Y₁₁Ga₂₀CrO₄₈ (space group C2, no. 5) | r2SCANh | calculated lowest direct bandgap 3.86 eV | crystal density 5.79 g/cm³ | decomposition energy ΔE_d (compound minus competing phases) 23 meV per atom
Nb5Te4 (space group I4/m) | r2SCAN | modulus of elasticity in shear 42 GPa | modulus of elasticity 107 GPa
PoO(TeO₃) (space group Pca2₁, no. 29), carriers: electrons | HSE06 with spin-orbit coupling where it matters, at 300 K | n-type DOS effective mass m_d* at the HSE06 level 0.60 mₑ
Co3IrGe3Sb6Se3 (space group R-3), (02-21) surface | RPBE | adsorption energy of atomic hydrogen at the GGA-RPBE level -0.14 eV
Th₂Rh₂Pt₄Ga(001) surface (space group C2/m, no. 12) | RPBE | adsorption energy of atomic hydrogen at the GGA-RPBE level -0.11 eV | *CH₃ adsorption energy ΔE from RPBE 1.25 eV | energy of adsorption of H minus that of CH₃ using the Hammer–Hansen–Nørskov revised PBE (RPBE) functional -1.36 eV
Er5Rh2B9 (space group P-3m1) | a learned potential, on a structure that the potential relaxed and DFT didn't | equilibrium volume V_0 from ML force field relaxation only (no DFT relaxation) 12.44 A^3/atom | E_f (MLIP energy and geometry, not DFT-relaxed) -0.619 eV/atom | MLIP energy above competing phases (MLIP-relaxed structure, no DFT relaxation) 102 meV per atom
Sc4Hf3Zr2C6N2HF (space group R-3m) | r2SCAN | magnetization M 0.0 μB per atom
KLuTe₂ (space group R3̄m, no. 166) | HSE06 | calculated lowest direct bandgap 3.17 eV | calculated E_g (with SOC) 1.75 eV | crystal density 5.61 g/cm³ | decomposition energy ΔE_d (compound minus competing phases) -139 meV per atom